Simulation summary

- LiNbO3-type LiO$_3$Ta, Mg$_{Li}$: r2SCAN with HSE06 band edges + a polaron self-interaction correction (remark: the host's gap is unsure; this method missed its lab check) ε(+1/0) − E$_v$ 5.17 eV, E$_c$ − ε(+1/0) 0.27 eV
- AlN, v$_{N}$–C$_{N}$ pair, ground-state configuration in each charge state: HSE06 (remark: not checked against measurements) algebraically smallest eigenvalue of P$_{ij}$, the elastic dipole tensor, in the +2 charge state with E$_F$ at the valence-band edge (positive if the crystal expands) 10.8 eV, elastic dipole tensor, middle principal component, q = +2, E$_F$ at VBM, positive if the defect expands the lattice 11.3 eV, largest eigenvalue of the defect force-dipole tensor at charge +2, with the Fermi level at the valence band edge (positive when the defect expands the lattice) 22.7 eV
- Ge(100) 2×1 with both atoms of every dimer bearing one Cl, etch step (*Ge)2GeCl2 + Cl2(g) → (*Ge)GeCl3 + *GeCl (Cl2 breaking the Ge-Ge back bond; once the site has reacted with 1 Cl2), cell area 1.28 nm²: r2SCAN+rVV10 (remark: includes the strain of a crowded layer) length of the new Ge-Cl bond in the product (shorter of two) 2.16 Å, length of the new Ge-Cl bond in the product (longer of two) 2.23 Å
- a-InGaO (In:Ga = 3:1), In atom (bonded to 5 O; to 7 O without the defect; 3.68 Å from the defect) at interstitial H (charge -1; as H on metal; nearest metals Ga at 1.5 Å, In at 2.3 Å, In at 2.5 Å, In at 3.3 Å and Ga at 3.4 Å): r2SCAN (remark: not checked against measurements; a learned potential made the glass; usually not the lowest form at this charge; includes a lasting rearrangement of the glass; without the cell's charged background, about 0.2 eV higher per unit of positive charge; with the core hole its sign may differ) In 1s binding energy shift in the initial-state approximation, relative to the In mean in the pristine film -0.16 eV, ΔE$_B$(In 1s, initial state) with respect to the same site in the defect-free cell 0.08 eV